crystal  system  method  remark  result
O vacancy close to the Ge(001)/GeO₂ interface  0.6 Å into the amorphous GeO2 from interface 1, total charge 0, reaction: among the atoms of Ge-Ge + NH3, a step that breaks N-H and forms Ge-H  HISS  one path at one site in one model; an end point may not be fully relaxed; the path dips below its start; not checked against measurements  energy of the initial state relative to the neutral site alone and NH3 in the gas -0.32 eV
an α-In2Se3-type monolayer of Al2S2Se (S-Al-Se-Al-S from the bottom)  uniform polarization reversal at fixed lattice, starting with the fourfold metal below and sixfold above, s is the path length over all atoms  r2SCAN+rVV10  not checked against measurements  height of the middle anion above the metals' mean at s = 0.28 Å 0.33 Å; height of the middle anion above the metals' mean at s = 0.56 Å 0.31 Å; height of the middle anion above the metals' mean at s = 0.86 Å 0.27 Å; height of the middle anion above the metals' mean at s = 1.15 Å 0.23 Å; height of the middle anion above the metals' mean at s = 1.42 Å 0.18 Å; height of the middle anion above the metals' mean at s = 1.76 Å 0.11 Å